Computed values

compound & system & method & remark & thermochemical threshold energy at 0 K [eV] \\
\hline
production of NCO⁻ plus In(NCO)2 by dissociative attachment of a free electron to vapor-phase In(NCO)3 & - & r2SCAN-D4//ωB97X-D3(BJ) & not checked against measurements & -0.05 \\
dissociation of an isolated CHBrI molecule into CHI and Br⁻ upon capture of a free electron & - & ωB97M-V//ωB97X-D3(BJ) & not checked against measurements; a ground state's spin is unsure & -0.23 \\
gas-phase electron-impact dissociative ionization SeO2 + e⁻ → O⁺ + SeO + 2e⁻ & - & r2SCAN-D4//ωB97X-D3(BJ) & not checked against measurements & 17.79 \\
the gas-phase dissociative ionization e⁻ + ZnEt(OtBu) → ZnEt + OtBu⁺ (rearranged) + 2 e⁻ & - & PBE0-D3(BJ)//ωB97X-D3(BJ) & not checked against measurements & 9.50 \\
the gas-phase ion-pair formation e⁻ + GaH3(thf) → GaH2(thf)⁺ + H⁻ + e⁻ & thf: tetrahydrofuran & PBE0-D3(BJ)//ωB97X-D3(BJ) & not checked against measurements & 8.06 \\
Cl-atom loss on electron ionization of gaseous ReO2Cl3 (products: ReO2Cl2⁺ + Cl + 2 e⁻) & - & ωB97M-V//ωB97X-D3(BJ) & not checked against measurements & 10.82 \\
gas-phase dissociative electron attachment e⁻ + BMe(NH2)2 → B(NH2)2⁻ + CH3 & - & ωB97M-V//ωB97X-D3(BJ) & not checked against measurements & 4.49 \\
the gas-phase dissociative ionization e⁻ + SiI(NMe2) → Si(NMe2) + I⁺ + 2 e⁻ & - & ωB97M-V//ωB97X-D3(BJ) & not checked against measurements & 13.34 \\
the gas-phase dissociative ionization e⁻ + CF3NF2 → NF2CF2 + F⁺ + 2 e⁻ & parent molecule: pentafluoromethylamine & B2GP-PLYP-D3(BJ)//ωB97X-D3(BJ) & this method's mean absolute error is over its lab check's limit & 22.64 \\
electron-attachment-induced NH3 loss from gas-phase HfCl2(NH3) giving HfCl2⁻ & - & CCSD(T)//ωB97X-D3(BJ) & not checked against measurements & -0.58 \\
dissociation of an isolated TiH2F2 molecule into TiHF2 and H⁻ upon capture of a free electron & - & r2SCAN-D4//ωB97X-D3(BJ) & not checked against measurements & 1.86 \\
electron-impact ion-pair formation from gas-phase SiFCl giving SiF⁺ and Cl⁻ & - & r2SCAN-D4//ωB97X-D3(BJ) & not checked against measurements & 8.65 \\
Cl-atom loss on electron ionization of gaseous YCl3(CO) (products: YCl2(CO)⁺ + Cl + 2 e⁻) & - & CCSD(T)//ωB97X-D3(BJ) & not checked against measurements & 11.64 \\
reaction SnF2(OH)2(g) + e⁻ → SnF2(OH)(g) + OH⁺(g) + 2e⁻ & - & r2SCAN-D4//ωB97X-D3(BJ) & not checked against measurements & 16.49 \\
dissociation of an isolated SnH2Cl2 molecule into SnHCl2 and H⁻ upon capture of a free electron & - & CCSD(T)//ωB97X-D3(BJ) & not checked against measurements & 2.36 \\
Cl-atom loss on electron ionization of gaseous AlCl3(NH3) (products: AlCl2(NH3)⁺ + Cl + 2 e⁻) & - & B2GP-PLYP-D3(BJ)//ωB97X-D3(BJ) & not checked against measurements & 11.40 \\
the gas-phase ion-pair formation e⁻ + WFCl → WF⁺ + Cl⁻ + e⁻ & - & r2SCAN-D4//ωB97X-D3(BJ) & not checked against measurements; a ground state's spin is unsure & 9.00 \\
the gas-phase dissociative electron attachment e⁻ + CHF2CF2CHF2 → CHF2CF2CF2⁻ + H & parent molecule: 1,1,2,2,3,3-hexafluoropropane & ωB97M-V//ωB97X-D3(BJ) & not checked against measurements & 2.40 \\
the gas-phase dissociative electron attachment e⁻ + Ga(EtCp) → Ga + EtCp⁻ & - & PBE0-D3(BJ)//ωB97X-D3(BJ) & not checked against measurements & 1.88 \\
gas-phase dissociative electron attachment e⁻ + SnMe2(OMe)2 → SnMe(OMe)2⁻ + CH3 & - & PBE0-D3(BJ)//ωB97X-D3(BJ) & not checked against measurements & 0.46 \\
gas-phase dissociative ionization e⁻ + Cu(acac)(C2H4) → Cu(acac) + C2H4⁺ + 2 e⁻ & acac: acetylacetonato & PBE0-D3(BJ)//ωB97X-D3(BJ) & not checked against measurements & 11.87 \\
gas-phase electron-impact dissociative ionization WFCl4 + e⁻ → Cl⁺ + WFCl3 + 2e⁻ & - & r2SCAN-D4//ωB97X-D3(BJ) & not checked against measurements & 16.30 \\
gas-phase dissociative ionization e⁻ + TeCl(NMe2) → TeCl + NMe2⁺ + 2 e⁻ & - & PBE0-D3(BJ)//ωB97X-D3(BJ) & not checked against measurements; a ground state's spin is unsure; the ion is taken intact, though it has a lower isomer & 10.59 \\
the gas-phase dissociative electron attachment e⁻ + ZnCl(NEtMe) → ZnCl⁻ + NEtMe & - & B2GP-PLYP-D3(BJ)//ωB97X-D3(BJ) & not checked against measurements & 0.81 \\
the gas-phase dissociative electron attachment e⁻ + SnHMe → SnH + CH3⁻ & - & B2GP-PLYP-D3(BJ)//ωB97X-D3(BJ) & not checked against measurements & 2.31 \\
SiOBr⁻ formation by electron attachment to gas-phase SiOBr2 with loss of a neutral bromine atom & - & B2GP-PLYP-D3(BJ)//ωB97X-D3(BJ) & not checked against measurements & 0.31 \\
gas-phase electron-impact dissociative ionization WCl5(NCO) + e⁻ → Cl⁺ + WCl4(NCO) + 2e⁻ & - & ωB97M-V//ωB97X-D3(BJ) & not checked against measurements; far from the other functionals & 14.94 \\
reaction Fe(CO)4(PH3)(g) + e⁻ → Fe(CO)4(g) + PH3⁺(g) + 2e⁻ & - & B2GP-PLYP-D3(BJ)//ωB97X-D3(BJ) & not checked against measurements; the double hybrid and the other functionals disagree; a ground state's spin is unsure; spin-contaminated & 12.91 \\
the gas-phase ion-pair formation e⁻ + Co(CO)2(NO)(CNMe) → Co(CO)(NO)(CNMe)⁻ + CO⁺ + e⁻ & CNMe: methyl isocyanide & B2GP-PLYP-D3(BJ)//ωB97X-D3(BJ) & not checked against measurements; the double hybrid and the other functionals disagree & 15.23 \\
the gas-phase dissociative ionization e⁻ + GeF4(thf) → GeF3(thf) + F⁺ + 2 e⁻ & thf: tetrahydrofuran & r2SCAN-D4//ωB97X-D3(BJ) & not checked against measurements & 22.73 \\
gas-phase dissociative electron attachment e⁻ + NbEtF4 → NbF4⁻ + C2H5 & - & ωB97M-V//ωB97X-D3(BJ) & not checked against measurements & 0.50 \\
the gas-phase ion-pair formation e⁻ + TeCl(NMe2) → Te(NMe2)⁺ + Cl⁻ + e⁻ & - & ωB97M-V//ωB97X-D3(BJ) & not checked against measurements; spin-contaminated & 6.68 \\